Calculated properties

BaLa2Ga6 (P6/mmm, hexagonal) | r2SCAN | interband ε2 at 0.5 eV 24 | interband ε2 at 0.75 eV 21 | interband ε2 at 1 eV 17 | interband ε2 at 1.25 eV 24 | interband ε2 at 1.5 eV 24 | interband ε2 at 2 eV 11
Ca2Ag2Al3 (C2/m, monoclinic) | r2SCAN | interband ε2 at 0.5 eV 81 | interband ε2 at 0.75 eV 53 | interband ε2 at 1 eV 31 | interband ε2 at 1.25 eV 23 | interband ε2 at 1.5 eV 20 | interband ε2 at 2 eV 17
In4BiTe2 (I4_1/amd, tetragonal) | r2SCAN+rVV10 | interband ε2 at 3 eV 16 | interband ε2 at 5 eV 4.9
Sc8Ru2Au (Imm2) | r2SCAN | interband ε2 at 0.5 eV 46 | interband ε2 at 0.75 eV 24 | interband ε2 at 1 eV 17 | interband ε2 at 1.25 eV 24 | interband ε2 at 1.5 eV 28 | interband ε2 at 2 eV 20
La4Pd2Au5 (P2/m, monoclinic) | r2SCAN | interband ε2 at 0.5 eV 68 | interband ε2 at 0.75 eV 46 | interband ε2 at 1 eV 30 | interband ε2 at 1.25 eV 21 | interband ε2 at 1.5 eV 16 | interband ε2 at 2 eV 11
C1b MnAuSb | r2SCAN | interband ε2 at 0.5 eV 9.1 | interband ε2 at 0.75 eV 25 | interband ε2 at 1 eV 26 | interband ε2 at 1.25 eV 22 | interband ε2 at 1.5 eV 21 | interband ε2 at 2 eV 21
Mo2Rh2Pt (C2/c, monoclinic) | r2SCAN | interband ε2 at 0.5 eV 132 | interband ε2 at 0.75 eV 86 | interband ε2 at 1 eV 72 | interband ε2 at 1.25 eV 57 | interband ε2 at 1.5 eV 47 | interband ε2 at 2 eV 41
Ti2Au3Zn3 (R3m, rhombohedral) | r2SCAN | interband ε2 at 0.5 eV 58 | interband ε2 at 0.75 eV 40 | interband ε2 at 1 eV 43 | interband ε2 at 1.25 eV 30 | interband ε2 at 1.5 eV 20 | interband ε2 at 2 eV 11
Ba2Pd3Ga4Sn (P-4m2, tetragonal) | r2SCAN | interband ε2 at 0.5 eV 64 | interband ε2 at 0.75 eV 59 | interband ε2 at 1 eV 33 | interband ε2 at 1.25 eV 26 | interband ε2 at 1.5 eV 24 | interband ε2 at 2 eV 17
MgHf3Pd12 (P4/mmm, tetragonal) | r2SCAN | interband ε2 at 3 eV 19 | interband ε2 at 5 eV 7.4
Ti3VC2Sb2 (P3m1, trigonal) | r2SCAN | interband ε2 at 0.5 eV 58 | interband ε2 at 0.75 eV 41 | interband ε2 at 1 eV 41 | interband ε2 at 1.25 eV 35 | interband ε2 at 1.5 eV 24 | interband ε2 at 2 eV 17
AuSn6Se3S2 (C2/m, monoclinic) | r2SCAN+rVV10 | interband ε2 at 3 eV 17 | interband ε2 at 5 eV 5.3
LaMgAg2 (R-3m, rhombohedral) | r2SCAN | interband ε2 at 3 eV 7.8 | interband ε2 at 5 eV 6.7
CaNiGeSi2 (I4mm, tetragonal) | r2SCAN | interband ε2 at 3 eV 19 | interband ε2 at 5 eV 9.8
Ti4SnC3 (P6_3/mmc, hexagonal) | r2SCAN | interband ε2 at 0.5 eV 28 | interband ε2 at 0.75 eV 37 | interband ε2 at 1 eV 33 | interband ε2 at 1.25 eV 27 | interband ε2 at 1.5 eV 22 | interband ε2 at 2 eV 24
Ba3Mg2Au4Ga2 (P-3m1, trigonal) | r2SCAN | interband ε2 at 0.5 eV 57 | interband ε2 at 0.75 eV 31 | interband ε2 at 1 eV 30 | interband ε2 at 1.25 eV 25 | interband ε2 at 1.5 eV 23 | interband ε2 at 2 eV 16
Ir2CuAl8 (Immm, orthorhombic) | r2SCAN | interband ε2 at 0.5 eV 62 | interband ε2 at 0.75 eV 39 | interband ε2 at 1 eV 36 | interband ε2 at 1.25 eV 25 | interband ε2 at 1.5 eV 22 | interband ε2 at 2 eV 27
Y2CuAs2 (P6_3/mmc, hexagonal) | r2SCAN | interband ε2 at 0.5 eV 2.1 | interband ε2 at 0.75 eV 1.8 | interband ε2 at 1 eV 3.3 | interband ε2 at 1.25 eV 8.5 | interband ε2 at 1.5 eV 17 | interband ε2 at 2 eV 17
CaSc3Rh4 (R-3m, rhombohedral) | r2SCAN | interband ε2 at 3 eV 6.2 | interband ε2 at 5 eV 11
BaPtBi2 (Cmmm, orthorhombic) | r2SCAN+rVV10 | interband ε2 at 3 eV 11 | interband ε2 at 5 eV 8.6
Lu5Tl3 (P6_3/mcm, hexagonal) | r2SCAN | interband ε2 at 0.5 eV 46 | interband ε2 at 0.75 eV 37 | interband ε2 at 1 eV 28 | interband ε2 at 1.25 eV 26 | interband ε2 at 1.5 eV 25 | interband ε2 at 2 eV 18
TaPd2Au6 (C2/m, monoclinic) | r2SCAN | interband ε2 at 0.5 eV 67 | interband ε2 at 0.75 eV 40 | interband ε2 at 1 eV 28 | interband ε2 at 1.25 eV 27 | interband ε2 at 1.5 eV 26 | interband ε2 at 2 eV 26
LaScPt (P4/nmm, tetragonal) | r2SCAN | interband ε2 at 3 eV 8.8 | interband ε2 at 5 eV 9.7
Ca3Rh (P6_3/m, hexagonal) | r2SCAN | interband ε2 at 3 eV 5.8 | interband ε2 at 5 eV 2.5
Sc3IrIn3Ge2 (P-62m) | r2SCAN | interband ε2 at 0.5 eV 7.8 | interband ε2 at 0.75 eV 6.0 | interband ε2 at 1 eV 12 | interband ε2 at 1.25 eV 19 | interband ε2 at 1.5 eV 19 | interband ε2 at 2 eV 21
CaNiIrGe2 (I-4m2, tetragonal) | r2SCAN | interband ε2 at 3 eV 12 | interband ε2 at 5 eV 5.9
YO (Fddd, orthorhombic) | r2SCAN | interband ε2 at 0.5 eV 16 | interband ε2 at 0.75 eV 29 | interband ε2 at 1 eV 17 | interband ε2 at 1.25 eV 11 | interband ε2 at 1.5 eV 8.3 | interband ε2 at 2 eV 4.5
TmPt2Sn (P6_3/mmc, hexagonal) | r2SCAN | interband ε2 at 0.5 eV 41 | interband ε2 at 0.75 eV 19 | interband ε2 at 1 eV 28 | interband ε2 at 1.25 eV 33 | interband ε2 at 1.5 eV 16 | interband ε2 at 2 eV 12
Mg2RuIrP2 (Ibam, orthorhombic) | r2SCAN | interband ε2 at 0.5 eV 39 | interband ε2 at 0.75 eV 15 | interband ε2 at 1 eV 13 | interband ε2 at 1.25 eV 18 | interband ε2 at 1.5 eV 18 | interband ε2 at 2 eV 8.9
YTi2Si4 (Immm) | r2SCAN | interband ε2 at 0.5 eV 51 | interband ε2 at 0.75 eV 42 | interband ε2 at 1 eV 37 | interband ε2 at 1.25 eV 36 | interband ε2 at 1.5 eV 27 | interband ε2 at 2 eV 18
Ni3Rh (C2/m, monoclinic) | r2SCAN | interband ε2 at 3 eV 12 | interband ε2 at 5 eV 4.7
Sr2N (P-3m1, trigonal) | r2SCAN+rVV10 | interband ε2 at 3 eV 5.6 | interband ε2 at 5 eV 2.0